DFT-PBEsol run on VCuI2F [C2/m], external pressure of 1.5 GPa finished: first-shell V bond distance (max.) = 1.971 angstrom, ΔV/V0 = -3.300 %
hybrid DFT (HSE06) run on Fe2AsCl, 2D form finished: total magnetic moment per atom = 1.50 μB per atom
PW91 run on Rb2WCl6 [Fm-3m] finished: formation energy per atom = -1.41 eV/atom; vs expt.: formation enthalpy -1429 kJ/mol (single crystal, 298 K)
r2SCAN+rVV10 run on AgInAsCl [P3m1], (0001) biaxial strain, ε = -1% finished: calculated minimum direct energy gap = 0.700 eV
DFT-PBEsol run on SbVTe4, 2D form, uniaxial ΔL/L0 = -1.5% along the in-plane direction orthogonal to a shortest lattice vector finished: total magnetic moment per atom = 0.16 μB per atom
PBE0@PBE run on Ga2AlAs3 [P3m1] finished: calculated minimum direct energy gap = 2.201 eV
DFT (r2SCAN) run on Hf3Ti3N4 [R32] finished: formation energy per atom = -1.60 eV/atom
rev-vdW-DF2 run on potassium metagermanate [C2/c] (remark: doubtful) finished: direction-averaged hole mass mh (harmonic mean) = 3.624 m0